Simulation summary

formula & theory & remark & result \\
\hline
one Au atom on free-standing monolayer 1H-MoS2 with two S vacancies, one in each face and as close as they can be & rev-vdW-DF2 on r2SCAN+rVV10 geometries & the same calculation in r2SCAN+rVV10 missed its lab check & binding energy (at its deepest site, against the free atom, positive if bound) 2.74 eV; energy relative to the free atom (at the transition state for passing through) 0.63 eV; energy relative to an adatom on the pristine sheet (at its deepest site) -1.84 eV; energy relative to an adatom on the pristine sheet (at the transition state for passing through) 1.53 eV \\
single Ag adatom on free-standing pristine graphene & RPBE on r2SCAN+rVV10 geometries & the same calculation in r2SCAN+rVV10 missed its lab check & binding energy (at its deepest site, against the free atom, positive if bound) -0.24 eV; energy relative to the free atom (at the transition state for passing through) 11.02 eV \\